First-principles data

rev-vdW-DF2 gives an ordered monolayer of the thiol C11H24OS (R-SH → RS* + ½ H2, R = 11-hydroxyundecyl) on pristine (111) facet of Al (areal density 4.84 nm⁻², 1-molecule supercell) (remark: this kind of calculation missed its lab check; such tilts were far too large) a chain tilt with respect to the substrate normal of 35 deg.

rev-vdW-DF2 gives an ordered monolayer of the sulfonic acid C8H18O3S (R-SO3H → RSO3* + ½ H2, R = octyl) on pristine (111) facet of Ni (areal density 3.21 nm⁻², 1-molecule supercell) (remark: this kind of calculation missed its lab check; such tilts were far too large) a chain tilt with respect to the substrate normal of 56 deg.

rev-vdW-DF2 predicts that an ordered monolayer of the phosphonic acid C4H11O3P (R-PO(OH)2 → RPO3H* + ½ H2, R = butyl) on pristine (110) facet of Cu (areal density 3.72 nm⁻², 1-molecule supercell) (remark: this kind of calculation missed its lab check; such tilts were far too large) has a chain tilt with respect to the substrate normal of 49 deg.

rev-vdW-DF2 gives an ordered monolayer of the sulfonic acid C10H5F17O3S (R-SO3H → RSO3* + H*, R = 1H,1H,2H,2H-perfluorodecyl, H* on a surface anion) on unmodified ZrO<sub>2</sub>(001) in the monoclinic phase (areal density 1.86 nm⁻², 1-molecule supercell) (remark: this kind of calculation missed its lab check; such tilts were far too large; includes a rearrangement of the surface) a chain tilt with respect to the substrate normal of 61 deg.

rev-vdW-DF2 gives an ordered monolayer of the phosphonic acid C6H6F9O3P (R-PO(OH)2 → RPO3H* + ½ H2, R = 1H,1H,2H,2H-perfluorohexyl) on pristine (111) facet of Pt (areal density 3 nm⁻², 1-molecule supercell) (remark: this kind of calculation missed its lab check; such tilts were far too large) a chain tilt with respect to the substrate normal of 52 deg.

rev-vdW-DF2 predicts that an ordered monolayer of the sulfonic acid C10H5F17O3S (R-SO3H → RSO3* + ½ H2, R = 1H,1H,2H,2H-perfluorodecyl) on bare Ag(111) (2.78 molecules per nm², 1 per cell) (remark: this kind of calculation missed its lab check; such tilts were far too large) has a chain tilt with respect to the substrate normal of 48 deg.

rev-vdW-DF2 gives an ordered monolayer of the carboxylic acid C5H10O2 (R-COOH → RCOO* + ½ H2, R = butyl) on pristine (111) facet of Pd (areal density 5.09 nm⁻², 1-molecule supercell) (remark: this kind of calculation missed its lab check; r2SCAN+rVV10's magnetism here may be an artefact; such tilts were far too large) a chain tilt with respect to the substrate normal of 35 deg.

rev-vdW-DF2 gives an ordered monolayer of the thiol C12H26S (R-SH → RS* + H*, R = dodecyl, H* on a surface anion) on bare tetragonal SrTiO3(001), SrO-ended (areal density 3.3 nm⁻², 1-molecule supercell) (remark: this kind of calculation missed its lab check; such tilts were far too large) a chain tilt with respect to the substrate normal of 55 deg.

rev-vdW-DF2 predicts that an ordered monolayer of the alkene C12H7F17 (C-H* + R-CH=CH2 → C-CH2CH2R*, R = 1H,1H,2H,2H-perfluorodecyl) on diamond(111), with one H on each top C atom (3.04 molecules per nm², 1 per cell) (remark: this kind of calculation missed its lab check; such tilts were far too large) has a chain tilt with respect to the substrate normal of 45 deg.

rev-vdW-DF2 predicts that an ordered monolayer of the silanetriol C4H12O3Si (O-H* + R-Si(OH)3 → O-Si(OH)2R* + H2O, R = butyl) on hydroxylated α-phase Al<sub>2</sub>O<sub>3</sub> (1-102) bearing 4.1/nm² terminal OH and 4.1/nm² bridging OH (areal density 4.11 nm⁻², 1-molecule supercell) (remark: this kind of calculation missed its lab check; such tilts were far too large; the silanes aren't cross-linked) has a chain tilt with respect to the substrate normal of 54 deg.

rev-vdW-DF2 gives an ordered monolayer of the aminosilane C10H17NSi (O-H* + R-SiMe2(NMe2) → O-SiMe2R* + HNMe2, R = phenyl) on hydroxylated m-HfO<sub>2</sub>(-111) (terminal OH: 2.3 per nm², bridging OH: 2.3 per nm²) (areal density 2.29 nm⁻², 1-molecule supercell) (remark: this kind of calculation missed its lab check; such tilts were far too large) a chain tilt with respect to the substrate normal of 52 deg.

rev-vdW-DF2 predicts that an ordered monolayer of the thiol C12H23F3S (R-SH → RS* + ½ H2, R = 12,12,12-trifluorododecyl) on pristine (110) facet of Ta (areal density 3.26 nm⁻², 1-molecule supercell) (remark: this kind of calculation missed its lab check; such tilts were far too large) has a chain tilt with respect to the substrate normal of 54 deg.

rev-vdW-DF2 predicts that an ordered monolayer of the carboxylic acid C13H10O2 (R-COOH → RCOO* + H*, R = biphenyl-4-yl, H* on a surface anion) on unmodified AlN (10-10) surface (areal density 3.24 nm⁻², 1-molecule supercell) (remark: this kind of calculation missed its lab check; such tilts were far too large) has a chain tilt with respect to the substrate normal of 45 deg.